Computed values

| Crystal | System | Theory | Remark | Result |
|---|---|---|---|---|
| β-Si$_3$N$_4$(0001):F,NH (6.0 and 6.0 nm⁻²) | C atom (in C6H18N3Zr; bonded to 3 H and N; one of 6 alike) of reacted Zr(NMe2)4 (split into C6H18FN3Zr (with F from the slab, with no bond to the surface) and C2H6N (on Si)), θ = 0.67 nm⁻² | PBEsol ΔSCF on r2SCAN+rVV10 geometries | not checked against measurements; other products may be lower | core-level C 1s binding-energy shift (relative to C bonded to 3 H and N in gaseous Zr(NMe2)4, a mean over 8 such atoms) 0.04 eV |
| clean anatase TiO$_2$(101) surface | C atom (bonded to H, N and C; one of 2 alike) of intact adsorbed pyridine, θ = 0.86 nm⁻² | HSE06 ΔSCF on r2SCAN+rVV10 geometries | not checked against measurements | core-level C 1s binding-energy shift (relative to C bonded to H, N and C in gaseous pyridine) 0.08 eV |
| bare Pd(111) | C atom (bonded to 3 H and N; one of 8 alike) of intact adsorbed Hf(NMe2)4, coverage 0.95 per nm² | r2SCAN ΔSCF on r2SCAN+rVV10 geometries | not checked against measurements | core-level C 1s binding-energy shift (relative to C bonded to 3 H and N in gaseous Hf(NMe2)4, a mean over 8 such atoms, after adding the adsorbate-free surface's work function) -0.83 eV; initial-state part of the C 1s shift (relative to C bonded to 3 H and N in gaseous Hf(NMe2)4, a mean over 8 such atoms, after adding the adsorbate-free surface's work function) 1.48 eV; final-state (screening) part of the C 1s shift (relative to C bonded to 3 H and N in gaseous Hf(NMe2)4, a mean over 8 such atoms, after adding the adsorbate-free surface's work function) -2.31 eV |
| adsorbate-free CoSi$_2$(111) cut to expose an intact Si-Co-Si sandwich layer | C atom (bonded to 3 H and Si; one of 3 alike) of intact adsorbed SiMe3(NMe2), θ = 0.91 nm⁻² | PBEsol ΔSCF on r2SCAN+rVV10 geometries | not checked against measurements; the hole is probably overscreened in this small cell | core-level C 1s binding-energy shift (relative to C bonded to 3 H and Si in gaseous SiMe3(NMe2), after adding the adsorbate-free surface's work function) -0.14 eV |
| Cu(111) (clean surface) | C atom (bonded to 3 H and O; one of 4 alike) of intact adsorbed Ti(OMe)4, θ = 1.14 nm⁻² | RPBE ΔSCF on r2SCAN+rVV10 geometries | not checked against measurements; the hole is probably overscreened in this small cell; a charge-transfer final state, so the main line may lie higher | core-level C 1s binding-energy shift (relative to C bonded to 3 H and O in gaseous Ti(OMe)4, after adding the adsorbate-free surface's work function) -0.37 eV |
| gaseous (cyclopentadienyl)indium (InCp) | C atom (bonded to H, 2 C and In; one of 5 alike), one molecule in free space | all-electron r2SCAN ΔSCF on r2SCAN+rVV10 geometries | its lab check passed, but lacked some of these elements | core-level C 1s binding-energy shift (relative to C bonded to 4 H in gaseous CH4) -0.99 eV |
| amorphous SiO2 with 4.1 OH per nm² | C atom (in C3H7O2V; bonded to 3 H and C; one of 2 alike) of the adsorbed product of the step O-H* + O-VO(OiPr)2* → (O)2VO(OiPr)* + iPrOH (earlier: VO(OiPr)3 binds at O-H and loses OiPr as iPrOH), coverage 0.69 per nm² | r2SCAN ΔSCF on r2SCAN+rVV10 geometries | not checked against measurements; one small patch, and a learned potential made the glass; the surface is metastable, as it has a lower form; the product may have lower forms | core-level C 1s binding-energy shift (relative to C bonded to 3 H and C in gaseous VO(OiPr)3) 0.14 eV; initial-state part of the C 1s shift (relative to C bonded to 3 H and C in gaseous VO(OiPr)3) 0.61 eV; final-state (screening) part of the C 1s shift (relative to C bonded to 3 H and C in gaseous VO(OiPr)3) -0.47 eV |
| pristine β-Ga$_2$O$_3$(010) | C atom (in C2H6N; bonded to 3 H and N; one of 2 alike) of the adsorbed product of the step Hf(NMe2)4 → Hf(NMe2)3* + NMe2*, θ = 0.73 nm⁻² | HSE06 ΔSCF on r2SCAN+rVV10 geometries | not checked against measurements; the surface is metastable, as it has a lower form; the product may have lower forms | core-level C 1s binding-energy shift (relative to C bonded to 3 H and N in gaseous Hf(NMe2)4, a mean over 8 such atoms) 0.30 eV |
| bare (10-10) face of GaN | C atom (bonded to 2 H and C, and to N of the surface) of intact adsorbed C2H4, θ = 1.01 nm⁻² | PBEsol ΔSCF on r2SCAN+rVV10 geometries | not checked against measurements | core-level C 1s binding-energy shift (relative to C bonded to 2 H and C in gaseous C2H4) -0.62 eV |
| W(110) (clean surface) | C atom (in C8H24N4Ta; bonded to 3 H and N; C-N 1.46 Å) of reacted Ta(NMe2)5 (split into C8H24N4Ta (on W) and C2H6N (on W)), θ = 0.88 nm⁻² | RPBE ΔSCF on r2SCAN+rVV10 geometries | not checked against measurements; other products may be lower | core-level C 1s binding-energy shift (relative to C bonded to 3 H and N in gaseous Ta(NMe2)5, after adding the adsorbate-free surface's work function) -0.40 eV |
| hydroxylated monoclinic ZrO2(001), with 7.5 bridging OH per nm² | C atom (in C5H7O2; bonded to O and 2 C; one of 2 alike) of reacted acetylacetone (enol) (split into C5H7O2 (on Zr) and H (on O)), coverage 0.93 per nm² | r2SCAN ΔSCF on r2SCAN+rVV10 geometries | not checked against measurements; other products may be lower | core-level C 1s binding-energy shift (relative to C bonded to O and 2 C in gaseous Hacac, C-O 1.25 Å, C-C 1.43 to 1.50 Å) -1.12 eV; initial-state part of the C 1s shift (relative to C bonded to O and 2 C in gaseous Hacac, C-O 1.25 Å, C-C 1.43 to 1.50 Å) 0.13 eV; final-state (screening) part of the C 1s shift (relative to C bonded to O and 2 C in gaseous Hacac, C-O 1.25 Å, C-C 1.43 to 1.50 Å) -1.25 eV |
| SiO$_2$/4H-SiC stack with (0001) and (000-1) interfaces | C atom (bonded to 1 H at 1.08 Å and 3 Si at 1.89 to 2.13 Å; 3.1 Å from the defect's centre; 0.5 Å into the amorphous SiO2 from the interface at the Si face (0001) of 4H-SiC) at interstitial H (charge -1; 0.6 Å into the amorphous SiO2 from the interface at the Si face (0001) of 4H-SiC) in a stack | HSE06 ΔSCF | atoms' shifts narrowly missed their lab check; one small model of the interface; atoms move off their sites; includes this model's interface dipole | core-level C 1s binding-energy shift (relative to the mean line inside the 4H-SiC without the defect) -1.42 eV |
| bare Co(0001) | C atom (bonded to 2 O and C) of intact adsorbed EtCOOH, coverage 1.19 per nm² | r2SCAN ΔSCF on r2SCAN+rVV10 geometries | not checked against measurements | core-level C 1s binding-energy shift (relative to C bonded to 2 O and C in gaseous EtCOOH, after adding the adsorbate-free surface's work function) -2.55 eV; initial-state part of the C 1s shift (relative to C bonded to 2 O and C in gaseous EtCOOH, after adding the adsorbate-free surface's work function) 2.25 eV; final-state (screening) part of the C 1s shift (relative to C bonded to 2 O and C in gaseous EtCOOH, after adding the adsorbate-free surface's work function) -4.80 eV |
| hydroxylated monoclinic HfO$_2$(-111) slab carrying 2.3 terminal OH groups, 2.3 bridging OH groups and 2.3 H$_2$O molecules per square nanometer of surface | C atom (bonded to H and 2 C; one of 5 alike) of intact adsorbed aniline, θ = 0.76 nm⁻² | HSE06 ΔSCF on r2SCAN+rVV10 geometries | not checked against measurements | core-level C 1s binding-energy shift (relative to C bonded to H and 2 C in gaseous aniline, a mean over 5 such atoms) -0.05 eV |
| Ru(0001) (clean surface) | C atom (bonded to 3 H and C; one of 6 alike) of intact adsorbed 2,2,6,6-tetramethyl-3,5-heptanedione (enol), θ = 0.63 nm⁻² | PBEsol ΔSCF on r2SCAN+rVV10 geometries | not checked against measurements | core-level C 1s binding-energy shift (relative to C bonded to 3 H and C in gaseous Hthd, a mean over 6 such atoms, after adding the adsorbate-free surface's work function) -1.29 eV |
| bare AlN(10-10) | C atom (in C3H8N; bonded to 3 H and N) of reacted Hf(NEtMe)4 (split into C9H24HfN3 (on Al and N) and C3H8N (on Al)), coverage 0.59 per nm² | r2SCAN ΔSCF on r2SCAN+rVV10 geometries | not checked against measurements; other products may be lower | core-level C 1s binding-energy shift (relative to C bonded to 3 H and N in gaseous Hf(NEtMe)4, a mean over 4 such atoms) -0.47 eV; initial-state part of the C 1s shift (relative to C bonded to 3 H and N in gaseous Hf(NEtMe)4, a mean over 4 such atoms) 0.80 eV; final-state (screening) part of the C 1s shift (relative to C bonded to 3 H and N in gaseous Hf(NEtMe)4, a mean over 4 such atoms) -1.27 eV |